Calculated properties

According to PBEsol on rescaled r²SCAN geometries, a free-standing 0.99 nm diameter [0001] nanowire of Ru in P63/mmc (24 atoms per repeat) (remark: not checked against measurements) has an excess energy with respect to bulk at 0 K of 1.302 eV atom⁻¹ and an excess energy normalized by the nominal surface area at 0 K of 3.84 J m⁻². At the DFT (r2SCAN) level, a free-standing 0.64 nm thick (001) film of RhSi in Pnma (8 atomic layers, both faces Si-terminated and cut 0.93 Å above the next Rh layer) (remark: not checked against measurements) shows an excess energy with respect to bulk at 0 K of 0.598 eV atom⁻¹ and an excess energy normalized by the nominal surface area at 0 K of 2.23 J m⁻². At the DFT (r2SCAN) level, a suspended (101̄0)-oriented film, 1.26 nm in thickness, of tungsten monocarbide (WC) in No. 187 (10 atomic layers, unlike faces with the top one C-terminated) (remark: not checked against measurements; magnetic here, unlike the bulk, perhaps spuriously) shows an excess energy with respect to bulk at 0 K of 0.404 eV atom⁻¹ and an excess energy normalized by the nominal surface area at 0 K of 3.91 J m⁻². According to DFT (r2SCAN), a free-standing 0.64 nm diameter [100] nanowire of PtSi in Pnma (12 atoms per repeat, as Pt6Si6) (remark: not checked against measurements; partly reconstructed from the ideal cut) has an excess energy with respect to bulk at 0 K of 0.908 eV atom⁻¹ and an excess energy normalized by the nominal surface area at 0 K of 1.54 J m⁻². According to DFT (r2SCAN), a suspended (111)-oriented film, 1.15 nm in thickness, of elemental tantalum (Ta) in No. 229 (12 atomic layers) (remark: not checked against measurements; magnetic here, unlike the bulk, perhaps spuriously) has an excess energy with respect to bulk at 0 K of 0.573 eV atom⁻¹ and an excess energy normalized by the nominal surface area at 0 K of 2.91 J m⁻². According to DFT (r2SCAN), a free-standing 0.75 nm thick (100) film of RuAl in Pm-3m (5 atomic layers, both faces Al-terminated) (remark: not checked against measurements) has an energy ΔE above the bulk crystal at T = 0 K with Al metal as the reservoir for atoms in excess of stoichiometry of 0.142 eV atom⁻¹ and an E_excess/A_nominal at 0 K (surplus atoms vs. metallic Al) of 0.64 J m⁻². According to DFT (r2SCAN), a suspended (111)-oriented film, 0.46 nm in thickness, of molybdenum (Mo) in No. 229 (5 atomic layers) (remark: not checked against measurements) has an excess energy with respect to bulk at 0 K of 1.366 eV atom⁻¹ and an excess energy normalized by the nominal surface area at 0 K of 3.17 J m⁻². At the DFT (r2SCAN) level, a suspended (101̄0)-oriented film, 1.12 nm in thickness, of molybdenum monophosphide (MoP) in No. 187 (8 atomic layers, unlike faces with the top one P-terminated) (remark: not checked against measurements) shows an excess energy with respect to bulk at 0 K of 0.366 eV atom⁻¹ and an excess energy normalized by the nominal surface area at 0 K of 2.28 J m⁻². At the RPBE on rescaled PBEsol geometries level, a freestanding [111]-oriented nanowire, 0.73 nm in diameter, of platinum (Pt) in No. 225 (19 atoms per repeat) (remark: not checked against measurements) shows an excess energy with respect to bulk at 0 K of 0.869 eV atom⁻¹ and an excess energy normalized by the nominal surface area at 0 K of 1.63 J m⁻². According to PBEsol on rescaled r²SCAN geometries, a free-standing 4.03 nm thick (111) film of Ag in Fm-3m (17 atomic layers) (remark: not checked against measurements) has an excess energy with respect to bulk at 0 K of 0.052 eV atom⁻¹ and an excess energy normalized by the nominal surface area at 0 K of 1.00 J m⁻². At the PBEsol on rescaled r²SCAN geometries level, a free-standing 0.46 nm diameter [110] nanowire of PtAl in P213 (8 atoms per repeat, as Al4Pt4) (remark: not checked against measurements; partly reconstructed from the ideal cut) shows an excess energy with respect to bulk at 0 K of 1.673 eV atom⁻¹ and an excess energy normalized by the nominal surface area at 0 K of 2.15 J m⁻². According to RPBE on rescaled r²SCAN geometries, a free-standing 0.67 nm thick (010) film of NiSi in Pnma (4 atomic layers) (remark: not checked against measurements) has an excess energy with respect to bulk at 0 K of 0.378 eV atom⁻¹ and an excess energy normalized by the nominal surface area at 0 K of 1.65 J m⁻². At the DFT (r2SCAN) level, a freestanding [100]-oriented nanowire, 1.19 nm in diameter, of titanium(III) nitride (TiN) in No. 225 (50 atoms per repeat, as Ti25N25) (remark: not checked against measurements) shows an excess energy with respect to bulk at 0 K of 0.358 eV atom⁻¹ and an excess energy normalized by the nominal surface area at 0 K of 1.80 J m⁻².